First-principles data

Task: estimate the HSE06-D3(BJ)//r²SCAN+rVV10 result for the etch step (*Si)GeH2(OH) → *SiH + GeH(OH)(g) (GeH(OH) leaving) on (111)-oriented silicon in which every top surface atom carries one H atom (periodic slab with a lateral area of 1.15 nm²) (remark: its k-points omit Γ, so the gap may be too wide).
Answer: E_LUMO − E_vac of the slab (after the step, any gaseous product desorbed) -3.42 eV

Q: What does HSE06-D3(BJ)//r²SCAN+rVV10 give for the reaction CH3* + H* → CH4(g) (recombinative desorption) at two neighbouring top atoms (Si-CH3 and Si-H) on 4H-SiC(0001) passivated with hydrogen except at the sites involved (periodic cell with a 0.98 nm² cross section) (remark: its k-points omit Γ, so the gap may be too wide)?
A: The vacuum-referenced LUMO level of the slab after the step and desorption of any gaseous product is -3.42 eV.